When the (11-20) facet of LaAg2Zn (R-3m, no. 166) (d_slab = 4.6 Å) is calculated with HSE12+SOC, the density of states within about 0.2 eV of the Fermi level is 0.685 states/eV per atom.
When Zr6RuTeSe (P-6, no. 174) is calculated with rMS-RPBEl, the density of states within about 0.4 eV of the Fermi level is 0.775 states/eV per atom and the energy of mixing from Zr6RuTe2 and Zr6RuSe2 in the P-62m structure is -0.618 meV/atom.